Simulation summary

Q: What does DFT-r2SCAN give for NbBe2H9 [P-6]?
A: The atomic volume is 8.6 Å³ per atom.

Task: estimate the DFT-PBEsol result for Pd2CoAc6 [P-62m].
Answer: atomic volume 29.9 Å³ per atom

Q: What does vdW-DF-cx give for MgAl2H8 [C2] (no spin)?
A: The atomic volume is 10.8 Å³ per atom.

Task: estimate the DFT-HSE06 result for Sc2HgSe4 [P2/m].
Answer: calculated direct gap E_g^dir 1.41 eV